Calculated properties

initially bare RuAl(110), after adsorbing 16.0 Cl per nm², 1.00 nm² cell / r2SCAN+rVV10 (remark: a rebuilt layer, which a real surface needn't reach; r2SCAN+rVV10's magnetism here may be an artefact; this method missed its lab check on level shifts) / work function (WF): 6.02 eV / Δφ vs. the unmodified surface: 1.19 eV
Al3Sc [Pm-3m], suspended (110)-oriented film, 1.3 nm in thickness,, 9 atomic layers, Al-terminated on both sides, ordered N adlayer of 4.2 atoms/nm² on the top surface / PBEsol on rescaled r2SCAN geometries (remark: this method missed its lab check on elements' work functions) / electron work function W, mean of the top and bottom sides: 4.20 eV
surface step CHCHCHCHCCH* + O* → CHCCHCHCCH* + OH* on the (110) face of tungsten / optB88-vdW//rev-vdW-DF2 (remark: not checked against measurements) / ΔE of reaction with adsorbates at infinite separation: 0.14 eV
manganese diffusion in bulk face-centered cubic iridium / r2SCAN (remark: this method missed its lab check) / E(substitutional Mn) − E(most stable Mn state there): 0.00 eV / ΔE(Mn_Ir–V_Ir) vs. the lowest-energy Mn configuration there: 1.63 eV
amorphous 1:4:1 indium-gallium-zinc oxide, O atom (neighbours Ga at 1.83 Å (which has 4 O), Ga at 1.92 Å (5 O), Ga at 1.94 Å (5 O)), defect-free quenched configuration #3, spectral broadening 1 eV, measured ZnO peak used as the energy calibration standard / r2SCAN with a full core hole (remark: such values missed their lab check; a learned potential made the glass) / O K-edge absorption onset at a cross section of 0.25 Mb: 532.58 eV / center of gravity of the O K-edge absorption from 528 to 548 eV: 539.32 eV / O K-edge XAS peak position (1st of 4 peaks): 534.6 eV / O K-edge absorption peak energy (2nd of 4 peaks): 538.2 eV / E_peak (O K-edge absorption, peak 3 of 4): 542.1 eV / X-ray absorption peak energy Ep (O K edge, 4th of 4 peaks): 546.4 eV
AlRh [Pm-3m], fully relaxed (110)[001] shear deformation / PBEsol (remark: the same calculation in r2SCAN missed its lab check; in r2SCAN an instability sets in before the peak) / ideal shear strength (first maximum of the true stress): 17.1 GPa
amorphous In-Zn-O with In:Zn = 2:1, O atom (bonded to 1 In and 3 Zn at 2.00 to 2.09 Å), defect-free quenched configuration #7 / r2SCAN (remark: such values missed their lab check; a learned potential made the glass) / C_Q(¹⁷O): 4.19 MHz / η (EFG): 0.67
beta-N4Si3 [P63/m], point defect Ag(Si), charge -2, spin 1/2, about Cs symmetry, nucleus: Si with 4 N at 1.67 to 1.74 Å, 3.06 Å from the atom with the most spin / PBEsol on HSE06 geometries (remark: the isotropic part lacks core polarization) / isotropic part of the ²⁹Si hyperfine tensor: 2.27 MHz / ²⁹Si anisotropic HFCC A_aniso (A∥ = A_iso + 2A_aniso): -1.93 MHz
zircon (O4SiZr), point defect B(Zr), each chemical potential set to the energy per atom of the pure element / r2SCAN with HSE06 band edges (remark: not checked against measurements) / midgap formation energy: 8.42 eV / q minimizing the formation energy E_f(q) at EF = Eg/2 above the VBM: -1 e
thermal ALD of TiN on N/Ti-terminated TiN(100) from Ti(CH3)Cl3, then NH3, then H2, doses: 10 Pa for 2 s then 100 Pa for 10 s then 100 Pa for 10 s, with 5 s purges / a mean-field microkinetic model on rev-vdW-DF2 (worse than guessing on published processes) (remark: this model missed its lab check; the model lacks some of a nitride's states, so a lack of growth may be false; growth from the precursor alone may be false; the model has no sink for the precursor's carbon, so any that stays limits growth; the precursor may go on decomposing, so the real window may end far lower; by-products leave only because the model's crowding weakens their binding) / bottom of the ALD process temperature window, scan of 50–400 °C: 350 °C
Si-O bond breaking by aqueous F⁻ etchant in the SiF3-OGa(OH)2(H2O) cluster model of Ga silicate, plus 3 explicit H2O, etchant conc. 1 M, proceeding associatively / ωB97M-V/SMD//B3LYP-D4 (remark: this method missed its lab check; includes the metal's uptake of water; the metal may hold too few waters; forms with a further bridge, which can be much lower, were left out) / Gibbs energy ΔG at 25 °C of the third intermediate (an adduct) referenced to infinitely separated reactants: -38.1 kJ mol⁻¹ / ΔG(TS4) vs. separated reactants (H transfer, 25 °C): -26.7 kJ mol⁻¹ / G(INT4, adduct) − G(separated reactants) at 25 °C: -28.6 kJ mol⁻¹ / relative Gibbs energy of transition state 5 (Si–O scission, 25 °C, separated reactants = 0): -6.3 kJ mol⁻¹ / Gibbs free energy of the product complex relative to the separated reactants at 25 °C: -20.9 kJ mol⁻¹
isolated Ga adatom on F-covered Si(111) (F bound 1:1 to the top-layer Si atoms) / rev-vdW-DF2 (remark: the same calculation in r2SCAN+rVV10 missed its lab check on barriers; an idealized termination) / Ea for hopping along the fast-diffusion direction: 0.095 eV
amorphous Ga-Zn oxide (Ga:Zn = 1:1), Zn atom (bonded to 4 O; 3.76 Å from the defect) at interstitial H (charge +1; as a hydroxyl; nearest metals Zn at 2.5 Å, Ga at 2.5 Å, Zn at 2.5 Å, Zn at 2.6 Å and Ga at 2.8 Å) / r2SCAN (remark: not checked against measurements; a learned potential made the glass; includes a lasting rearrangement of the glass; without the cell's charged background, about 0.2 eV higher per unit of positive charge; with the core hole its sign may differ) / initial-state zinc 1s core-electron binding energy minus its mean value in the film without defects: -0.51 eV / initial-state contribution to the Zn 1s binding energy shift, referenced to the same atom with no defect present: 0.10 eV
one S atom on free-standing graphene with a Stone-Wales defect, at the landing position / r2SCAN+rVV10 (remark: bonds of the sheet break open; new bonds form within the sheet; the atom heals the defect) / distance d from the membrane midplane: 1.98 Å / QTAIM charge of S: -0.11 e / local moment of S in the PAW sphere: 0.00 μB / minimum guest-to-sheet sulfur–carbon distance r_min: 1.90 Å / max. atomic displacement (sheet): 1.21 Å / total magnetic moment: 0.00 μB
Mo(100) surface carrying 5.1 adsorbed bromine atoms per nm², with no termination before adsorption, 0.79 nm² surface cell / r2SCAN+rVV10 (remark: r2SCAN+rVV10's magnetism here may be an artefact) / mean Bader charge before modification of surface Mo bonded to 1 Br of the added atoms: -0.10 e / average Bader charge on surface Mo atoms with 1 added Br, after surface modification: 0.16 e / mean d(Mo–Mo) of intact back bonds, pre-modification, surface Mo receiving 1 added Br: 2.713 Å / mean d(Mo–Mo) of intact back bonds, post-modification, surface Mo with 1 added Br: 2.732 Å
Ta [Im-3m], boron interstitial migration / r2SCAN+rVV10 on rescaled r2SCAN geometries (remark: the same calculation in r2SCAN missed its lab check on diffusivities) / classical energy barrier to three-dimensional migration (no ZPE): 1.02 eV / ZPE-corrected 3D migration barrier (ZPE from r2SCAN): 0.99 eV
Si0.5Ge0.5(100), with OH on each dimer's Si and H on its Ge, on alternate sides of the row, N atom (in C8H26N4Sn; bonded to 2 C and Sn; accepting an H bond from O) of reacted Sn(NMe2)4 (turned into C8H26N4Sn (with H2 from the slab, on Ge)), coverage 0.82 per nm² / HSE06 ΔSCF on r2SCAN+rVV10 geometries (remark: not checked against measurements; one random arrangement of the alloy; other products may be lower) / N 1s binding energy shift with respect to N bound to 2 C and one Sn in gas-phase TDMASn: -0.46 eV
the aqueous conversion of [As(C3H2O4)(OH)2]⁻ (seesaw, singlet, ligand bound by 2 carboxyl O) to [As(C3H2O4)(OH)2]⁻ (trigonal pyramidal, singlet, ligand bound by 1 carboxyl O), ligand, in any protonation state: malonate / r2SCAN-D4/SMD//B3LYP-D4 with no outer waters (remark: not checked against measurements) / standard-state Gibbs free energy change (25 °C): 8.0 kJ mol⁻¹
S out-diffusion at Si-terminated NbSi2(10-12), 1.0 S nm⁻², initial state: lowest-energy site 2.15–4.3 Å deep, final state: lowest-energy site ≤ 2.15 Å deep / RPBE on rescaled rev-vdW-DF2 geometries (remark: not checked against measurements; metastable, as a structure with a displaced host atom lies over 1 eV lower; the saddle leads to a state with a displaced host atom; not the effective barrier, as the route passes a lower minimum that would trap the atom) / energy of the saddle point relative to the starting site, without zero-point energy: 0.12 eV
cubic La2O3 [Ia-3], point defect Au(i) / r2SCAN (remark: the guest may have taken a host atom's site) / Au–O nearest-neighbour bond length for charge -1: 2.53 Å
gas-phase reaction Ba(Me-amd)2 → Ba(Me-amd) + Me-amd, Me-amd: N,N'-dimethylacetamidinato / a collision-limit estimate on CCSD(T)//PBE0-D3(BJ) (remark: not checked against measurements; the program warned about an electronic state) / upper limit of log10 k∞ (k∞ in s⁻¹) at 200 °C: -21.7 / upper limit of log10 k∞ (k∞ in s⁻¹) at 300 °C: -14.4 / upper limit of log10 k∞ (k∞ in s⁻¹) at 400 °C: -9.3
bixbyite In2O3 [Ia-3], Ag on In's site, in its lowest form at each charge / r2SCAN (remark: not checked against measurements) / ΔV_rel (q = +1, EF = EV): -1.5 Å^3 / charge-state +1 relaxation volume, Fermi level pinned to the conduction band edge: 3.9 Å^3
bixbyite O3Y2, V(Y)–N(O) pair, charge -3, spin 1/2, on the Y site with 6 O at a mean 2.28 Å, about C1 symmetry, nucleus: Y with 5 O at 2.12 to 2.40 Å and 1 N at 2.31 Å, 2.31 Å from the atom with the most spin / HSE06 / spin density integrated over the atom's Voronoi cell: 0.009 electrons / p-orbital spin population in the atom's PAW sphere: 0.004 electrons / d contribution to the site's PAW-sphere spin magnetisation: 0.009 electrons / f-orbital spin population in the atom's PAW sphere: 0.004 electrons
wurtzite GaN [P63mc], P(N)–As(N) pair, lowest formation energy configuration for each q / HSE06 (remark: not checked against measurements) / formation energy relative to the unstrained crystal at -1.5% hydrostatic volume strain, charge +1, Fermi energy at the valence band edge: 577 meV / formation energy relative to the unstrained crystal at +1.5% hydrostatic volume strain, charge +1, Fermi energy at the valence band edge: -562 meV / change in defect formation energy at -2% biaxial strain in the (001) plane for charge state +1, with the Fermi level at the VBM: 1048 meV / change in defect formation energy at +2% biaxial strain in the (001) plane for charge state +1, with the Fermi level at the VBM: -886 meV / ΔE_form (-1% strain, uniaxial stress ∥ [100], q = +1, EF at VBM, most stable orientation): 123 meV / ΔE_form (+1% strain, uniaxial stress ∥ [100], q = +1, EF at VBM, most stable orientation): -185 meV
gaseous InMe3, name: trimethylindium (TMIn) / binary-encounter-Bethe (BEB) theory on G0W0 levels//ωB97X-D3(BJ) (remark: not checked against measurements) / Maxwell-averaged electron ionisation rate coefficient ⟨σv⟩ at Te = 2 eV: 4.7e-16 m³/s / Maxwell-averaged electron ionisation rate coefficient ⟨σv⟩ at Te = 3 eV: 3.5e-15 m³/s / Maxwell-averaged electron ionisation rate coefficient ⟨σv⟩ at Te = 5 eV: 2.1e-14 m³/s / Maxwell-averaged electron ionisation rate coefficient ⟨σv⟩ at Te = 10 eV: 1.1e-13 m³/s
near-interfacial V_O defect with one Cl atom added, a-La2O3 on a-SiO2, depth in a-La2O3 = 1.8 Å, relative to interface 1 / HISS (remark: one site in one model; the defect moves or rebonds away from this site; a lower structure may be missing; includes a wider rearrangement of the stack; not checked against measurements) / binding energy of Cl relative to a free Cl atom (positive if bound), Fermi level at the VBM of amorphous La2O3: 0.65 eV / binding energy of Cl relative to a free Cl atom (positive if bound), Fermi level at midgap of amorphous La2O3: 3.33 eV
bare Ni(111), surface Ni atom (bonded to 9 Ni, and to Mo of the adsorbate; 0.1 Å below the adsorbate-free surface's top heavy atom) beside reacted MoO2Cl2 (split into ClMoO2 (on Ni) and Cl (on Ni)), coverage 1.20 per nm² / r2SCAN ΔSCF on r2SCAN+rVV10 geometries (remark: its lab check passed, but had no case like this; its calibration, in a metal, may not carry over; other products may be lower; about the mean of a spin-split line) / EB(Ni 2p3/2) (EF = 0, calibrated to one experimental line): 852.80 eV
an O vacancy with added 2 H near the interface of SiO2 on 4H-SiC(11-20), 0.6 Å into the amorphous SiO2 from interface 1 / HSE06 (remark: one site in one model; shallow levels aren't counted; the passivant doesn't stay bonded at the defect; the defect moves or rebonds away from this site) / favoured charge state with the Fermi energy at the 4H-SiC VBM: 1 e / q at EF = E_CBM (4H-SiC): 0.00 e
H_i defect in amorphous In-Sn-Zn oxide, cation ratio In:Sn:Zn = 3:1:2, mean over samples, EF = Ec, versus ½H2 / HSE06 (remark: a learned potential made the glass; not checked against measurements) / formation energy E^f[X^q] of the lowest-energy site, q = +1: -1.33 eV / formation energy at the most stable site in charge state -1 (hydride only at charge -1): 1.11 eV
ZnTe (F-43m) at 6.25% As occupancy of the Te site (1.1×10²¹ As atoms per cm³), periodic doping, neutral charge state, lattice vectors held at pristine r2SCAN+rVV10 values, SOC off / TASK on r2SCAN geometries (remark: not checked against measurements) / band velocity renormalization v/v_undoped at the Fermi surface (corrected for Brillouin-zone folding): 0.99 / spectral weight of the unfolded band at the Fermi surface: 86 % / proportion of the band's wavefunction weight on As sites at E = EF: 9.4 % / projection of the pristine host band onto the atom the dopant replaces, at the Fermi surface: 5.1 %
Si2Ti [Fddd], suspended (010)-oriented film, 0.62 nm in thickness,, a < b < c, 9 atomic layers thick, both surfaces Si-terminated and cut 0.72 Å above the next Ti layer, ordered F adlayer of 4.9 atoms/nm² on the top surface / PBEsol on rescaled r2SCAN geometries (remark: not checked against measurements) / E_ads per F atom (vs. ½ F2, negative = exothermic, ZPE excluded): -4.23 eV
BN [F-43m], S on N's site next to interstitial H, in its lowest form at each charge / r2SCAN (remark: not checked against measurements) / algebraically smallest eigenvalue of Pij, the elastic dipole tensor, in the 0 charge state (positive if the crystal expands): 31.9 eV / intermediate principal elastic dipole component, charge 0 (sign convention: positive = expansive): 31.9 eV / largest eigenvalue of the defect force-dipole tensor at charge 0 (positive when the defect expands the lattice): 32.2 eV